First-principles data

hydroxylated (101) face of α-cristobalite SiO$_{2}$ with 4.9 OH nm⁻² present as single silanols, band of the antisymmetric C-H stretch of CH3 bonded to N (the lower in wavenumber of 2 such; 2 modes per cell) at the reacting site after the step O-H* + SiMe2(NMe2)2 → O-SiMe2(NMe2)* + HNMe2, 1.6 nm² per periodic cell / rev-vdW-DF2 (remark: the product may have lower forms) / mean bond distance of the stretching bonds 1.105 Å